Simulation summary

According to r²SCAN, La2Zn (space group Cmcm) has a states at the Fermi level per eV per atom of its element (La 5d) of 1.17, a states at the Fermi level per eV per atom of its element (La 4f) of 0.11 and a states at the Fermi level per eV per atom of its element (Zn 3d) of 0.017.
According to r²SCAN, La8NiRh5 (space group I-4) has a states at the Fermi level per eV per atom of its element (La 5d) of 0.66, a states at the Fermi level per eV per atom of its element (La 4f) of 0.065, a states at the Fermi level per eV per atom of its element (Ni 3d) of 0.20 and a states at the Fermi level per eV per atom of its element (Rh 4d) of 0.18.